When vanadium (V, which isn't a vacancy) on Zr's site in monoclinic ZrO2 (space group P21/c) (charge 0, spin 1/2, about C1 symmetry, nucleus: Zr with 7 O at 2.04 to 2.29 Å, 3.15 Å from the atom with the most spin) is calculated with r2SCAN on HSE06 geometries (remark: hardly checked against measurements for such a metal; the isotropic part is numerically unsure by about 3 MHz; the isotropic part lacks core polarization; in a test radical the isotropic part was over 25% off the all-electron value), the ⁹¹Zr isotropic hyperfine coupling constant is -13.8 MHz.

When W incorporated on the Hf sublattice adjacent to a vacant Hf site (W_Hf–Va_Hf) in HZO (space group Pc) (polar orthorhombic phase, Hf and Zr in alternate (001) planes, charge -1, spin 1/2, about C1 symmetry, nucleus: Zr with 7 O at 2.01 to 2.28 Å, 2.15 Å from the atom with the most spin) is calculated with DD-PBE0 on HSE06 geometries (remark: this charge is never the stable one; the isotropic part is numerically unsure by about 3 MHz; the isotropic part lacks core polarization), the ⁹¹Zr isotropic hyperfine coupling constant is 11.4 MHz.

When a vacant Zr site (Va_Zr) in zirconium orthosilicate (space group I4_1/amd) (charge -1, spin 1/2, about C1 symmetry, nucleus: Zr with 8 O at 1.98 to 2.38 Å, 2.38 Å from the atom with the most spin) is calculated with r2SCAN on HSE06 geometries (remark: this charge is never the stable one; the state is in doubt; the isotropic part is numerically unsure by about 3 MHz; the isotropic part lacks core polarization; in a test radical the isotropic part was over 25% off the all-electron value), the ⁹¹Zr isotropic hyperfine coupling constant is 7.07 MHz.